Computed values

Crystal & System & Method & Result \\
\hline
gas-phase reaction Hf(CH3)2Cp2 + SiH(NH2)3 → HfH(CH3)2Cp + Si(NH2)3(cyclo[CHCHCHCHCH]) & second reactant: a molecular model of a hydride on nitride; surface modeled: silicon nitride & ωB97X-D3(BJ) & r(Hf–H) for the bond formed in the first product 1.88 angstrom; Hf-H Mayer BO (bond formed, product 1) 0.96; Hirshfeld partial charge on the Hf atom of the first product 0.61 e; Si–C internuclear separation for the new bond in the second-listed product 1.91 angstrom; Si-C Mayer BO (bond formed, product 2) 0.92; q$_{Hirshfeld}$(Si) in product 2 0.45 e \\
ligand-exchange pathway from HfH$_3$Cl + AlH$_3$ to HfH$_4$ + AlH$_2$Cl in the gas phase & - & ωB97X-D3(BJ) & r(Hf–H) for the bond formed in the first product 1.85 angstrom; Hf-H Mayer BO (bond formed, product 1) 0.96; Hirshfeld partial charge on the Hf atom of the first product 0.76 e; Al–Cl internuclear separation for the new bond in the second-listed product 2.10 angstrom; Al-Cl Mayer BO (bond formed, product 2) 1.18; q$_{Hirshfeld}$(Al) in product 2 0.52 e \\